Calculated properties

Crystal, Symmetry, System, Functional, Density of states within about 0.4 eV of the Fermi energy [states/eV per atom]
CoNi₄Si₁₀, I4/m, under biaxial strain of -2% in the (001) plane, DFT (LDA), 0.215
Mo₃CB₂, Amm2, constrained to the Ta₃CB₂ lattice, optB88-vdW, 0.548